a-SiO2 with a surface OH coverage of 4.1 per nm², reaction [C4H12NSi]* + Ru(chd)(CO)3 → [C4H12NSi]Ru(chd)(CO)2* + CO (Ru(chd)(CO)3 = tricarbonyl(1,3-cyclohexadiene)ruthenium) at a full inhibitor layer of bis(dimethylamino)dimethylsilane (bound by SiMe2(NMe2)2 + H* → SiC4H12N* + C2H7N; 2.1 per nm²), 1.45 nm² of surface per supercell
functional: HSE06-D3(BJ)//r2SCAN+rVV10
remark: not checked against measurements; one patch of a glass that a learned potential made; the separated products may be too high; the slab has a lower form
reaction energy including product desorption, relative to the separated reactants: 0.74 eV

bare α-Al2O3(0001), etch step *OH + *OH → *O + H2O(g) (H2O forming from OH and a neighbouring OH; once the site has reacted with 2 HF), 1.37 nm² cell
functional: rev-vdW-DF2//r2SCAN+rVV10
remark: not checked against measurements; the initial surface may have a lower form
E_rxn to the isolated products: 2.54 eV
energy change of the surface reaction up to the adsorbed products, without desorption: 1.36 eV

bare Ru(0001), reaction HCOOH → CHO2* + H* (by C-H scission), 1.01 nm² cell
functional: r2SCAN+rVV10
remark: not checked against measurements
reaction energy to the adsorbed products relative to the separated reactants (annealed surface): -1.74 eV

decomposition of adsorbed C6H6 to an adsorbed CCHCHCHCHCH ring and an adsorbed hydrogen atom on Rh(111)
functional: rev-vdW-DF2
remark: not checked against measurements
reaction energy with each species adsorbed separately: 0.63 eV

dissociation of adsorbed CHNH into adsorbed CH and NH on the Si-terminated NbSi2(10-12) surface
functional: optB88-vdW//rev-vdW-DF2
remark: not checked against measurements; the surface itself rearranges
reaction energy with each species adsorbed separately: -1.27 eV

H-terminated Si(110) (one H per surface Si atom), etch step F2(g) → F (on a further H) + F (on the site's own Si), with the surface's Si-Si (the named bond) and Si-H parted, which frees HF (the first reaction of F2 near the Si-Si back bond of (*Si)(*SiH)2SiF), simulation box with 1.25 nm² in-plane area
functional: r2SCAN+rVV10
remark: not checked against measurements
energy of the product state with respect to the non-interacting reactants: -6.09 eV

CH3CH(CH3)NCCH3* → CH3CH(CH3)NCCH2* + H* on Ni/Si-terminated NiSi(111)
functional: RPBE//rev-vdW-DF2
remark: not checked against measurements
reaction energy with each species adsorbed separately: 0.21 eV

step in which adsorbed Ni(CH2CHCH2)2 and adsorbed H react to give adsorbed Ni(CH2CHCH2) and adsorbed CH3CHCH2 on Al/Ni-terminated NiAl(110)
functional: rev-vdW-DF2
remark: this method puts whole depositions too far uphill
reaction energy with each species adsorbed separately: -0.62 eV

the reaction H2* + F* → HF* + H* on Mo(321)
functional: rev-vdW-DF2
remark: not checked against measurements
reaction energy with each species adsorbed separately: 1.04 eV

amorphous Si3N4 with 4.3 NH2 and 4.3 NH per nm², reaction phenol → OPh* + H* (by O-H scission, opening one of the surface's Si-N bonds), 1.16 nm² cell
functional: optB88-vdW//r2SCAN+rVV10
remark: not checked against measurements; its edge-sharing tetrahedra may be unusually reactive; one patch of a glass that a learned potential made; the slab has a lower form
ΔE, separated reactants → adsorbed products: -1.52 eV

clean (110) surface of tungsten, reaction Hf(NO3)4 → HfN4O12* (with its ring open) at a full inhibitor layer of bis(dimethylamino)dimethylsilane (bound by SiMe2(NMe2)2 → SiC4H12N* + C2H6N*; 1.3 per nm²), 1.48 nm² of surface per supercell
functional: r2SCAN+rVV10
remark: not checked against measurements; a product has no bond to the surface, and might desorb; other bonds change too
ΔE, separated reactants → adsorbed products: -10.30 eV

HCO* → CH* + O* on Al/Co-terminated CoAl(110)
functional: rev-vdW-DF2
remark: not checked against measurements
reaction energy with each species adsorbed separately: -0.74 eV

the reaction SiH3OH* → SiH3* + OH* on Si-terminated tetragonal WSi2(112)
functional: r2SCAN+rVV10//rev-vdW-DF2
remark: not checked against measurements
reaction energy with each species adsorbed separately: -1.05 eV

AlN(0001) with 3/4 ML NH2 and 1/4 ML NH3 on the top-layer Al atoms, reaction N-H* + RuCpEt(CO)2 → N-Ru(C5H5)(CO)2* + C2H6 (RuCpEt(CO)2 = dicarbonyl(cyclopentadienyl)(ethyl)ruthenium), 1.00 nm² of surface per supercell
functional: ωB97M-V//r2SCAN+rVV10
remark: not checked against measurements; the polar slab has an unscreened field
ΔE, separated reactants → adsorbed products: 0.01 eV
reaction energy including product desorption, relative to the separated reactants: 0.36 eV
desorption energy of the gaseous by-product: 0.36 eV

the reaction CHCHCHCHCHCHCC* → CHCHCHCC* + CHCHCH* on Cu(111)
functional: RPBE//rev-vdW-DF2
remark: not checked against measurements
reaction energy with each species adsorbed separately: 0.93 eV

Ir(111) with 1.0 Br per nm² on its terrace, etch step *IrBr2 + *Br → IrBr3(g) (the Ir is an adatom, and takes Br from the terrace), 1.02 nm² cell
functional: rev-vdW-DF2//r2SCAN+rVV10
remark: not checked against measurements; the product is barely a minimum
energy change of the surface reaction up to the adsorbed products, without desorption: 0.16 eV